DFT results

Calculations on Ta7V6 [R-3m] with r2SCAN meta-GGA yield a maximum ρλ over the transport axes of 22.1 ×10⁻¹⁶ Ω m².
With r2SCAN meta-GGA, we obtain for Cu8Ge2As [#71] a maximum ρλ over the transport axes of 16.0 ×10⁻¹⁶ Ω m².
Calculations on Co4BP3 [#6] with r2SCAN meta-GGA yield a maximum ρλ over the transport axes of 40.5 ×10⁻¹⁶ Ω m².
Calculations on YRu2Ga3 [Cmcm] with r2SCAN meta-GGA yield a maximum ρλ over the transport axes of 22.9 ×10⁻¹⁶ Ω m².